Compound & Symmetry & System & Theory & Result \\
\hline
AlInO$_2$ & Pna2$_1$, No. 33 & - & mBJ & calculated lowest direct band-gap energy E$_{dir}$ 2.369 eV \\
SnCSi$_6$ & Pmm2, No. 25 & - & HSEsol & volume per atom 18.1 Å³ per atom \\
Si$_7$Ge$_9$ & P3m1, No. 156 & under uniaxial strain of +2.4% in the [0001] direction & r2SCAN+SOC & volume per atom 21.9 Å³ per atom \\
BiInCdMg & Pmmm, No. 47 & - & PBEsol & bulk modulus K 48 GPa \\
Ga$_2$Mg$_3$O$_6$ & R3m, No. 160 & -1.6% (0001) biaxial strain & r2SCAN+rVV10 & calculated energy gap 3.44 eV \\
NbSTe & P3m1, No. 156 & - & r2SCAN+rVV10 & min. optical phonon freq. at Γ (imag. as negative) 20.47 cm^-1 \\
SnRuZr & P-62m, No. 189 & - & PET-OMat-S (machine-learned potential) & min. optical phonon freq. at Γ (imag. as negative) 94.88 cm^-1 \\
SnCa$_2$Te$_3$ & Immm, No. 71 & - & PBEsol & min. optical phonon freq. at Γ (imag. as negative) 52.73 cm^-1 \\